Computed values

Within DFT (PBE), SnSi₅ [No. 44] is found to have a computed smallest direct gap of 0.577 eV.